DFT (r2SCAN) gives a (11-26)-oriented surface of YAl3Ge3 (R-3) a surface energy of 0.89 J/m^2.
r²SCAN+rVV10 gives a (12-32)-oriented surface of NF3 (R3m) a surface energy of 0.07 J/m^2.